First-principles data

Crystal & System & Functional & Remark & Optical permittivity along a & Optical permittivity along b & Optical permittivity along c \\
\hline
SrTiO$_{3}$ with the perovskite structure & (111) film at +2% biaxial strain, space group Cc, pseudocubic axes a ≤ b ≤ c & PBEsol on r²SCAN+rVV10 geometries & this method missed its lab check; functionals give different space groups & 5.88 & 5.98 & 6.00 \\
rutile TiO$_{2}$ supercell (12 formula units) containing 1 oxygen vacancy and 1 Zn substituting for Ti & lowest-energy configuration found, zero stress, space group Pm, axes of the ideal rutile cell with a ≤ b & DFT-LDA & the same calculation in PBEsol on the r2SCAN+rVV10 structure missed its lab check & 6.73 & 6.73 & 7.78 \\
Sr$_{2}$TiO$_{4}$ in the Ruddlesden-Popper structure & (001) film at +3% biaxial strain, space group Fmm2, the ideal Ruddlesden-Popper cell's axes a ≤ b & PBEsol on r²SCAN+rVV10 geometries & this method missed its lab check; functionals give different space groups & 4.90 & 4.90 & 4.80 \\
TiO$_{2}$ (anatase, 8 f.u.) with Ti partially replaced by 1 Er and 1 Ta & most stable configuration found, fully relaxed cell, P1 symmetry, ideal anatase axes with a ≤ b & r²SCAN+rVV10 & not checked against measurements; from finite fields, so perhaps 2-3% low & 5.55 & 5.41 & 5.02 \\
Ruddlesden-Popper Sr3Ti2O7 & (001) film at -0.5% biaxial strain, space group I4/mmm, the ideal Ruddlesden-Popper cell's axes a ≤ b & PBEsol on r²SCAN+rVV10 geometries & this method missed its lab check & 5.56 & 5.56 & 5.24 \\
rutile TiO2 with 1 Hf for Ti in 8 formula units & (001) film at -2% biaxial strain, space group C2/m, the ideal rutile cell's axes a ≤ b & DFT-LDA & the same calculation in PBEsol on the r2SCAN+rVV10 structure missed its lab check & 7.15 & 7.15 & 8.17 \\
perovskite CaTiO$_{3}$ with 2 Ca replaced by Y and 2 Ti by Al in a supercell of 8 formula units & stress-free P1 structure, one SQS configuration, axes of the pseudocubic cell with a ≤ b ≤ c & GGA-PBEsol & the same calculation in PBEsol on the r2SCAN+rVV10 structure missed its lab check & 5.56 & 5.59 & 5.53 \\
rutile TiO$_{2}$ supercell (16 formula units) with 1 Sc and 1 Ta substituting for Ti atoms & lowest arrangement found, stress-free, space group Fmm2, the ideal rutile cell's axes a ≤ b & GGA-PBEsol & the same calculation in PBEsol on the r2SCAN+rVV10 structure missed its lab check & 6.97 & 6.97 & 8.14 \\